formula, space group, functional, absorption cross section per unit volume of a small sphere in water from 400 to 700 nm [μm²/μm³], absorption cross section per unit volume of a small sphere in water from 700 to 1350 nm [μm²/μm³]
Ti4BC2, Cmcm, r2SCAN, 13, 5.8
thiospinel Ni2CoS4, Fd-3m, r2SCAN, 18, 7.0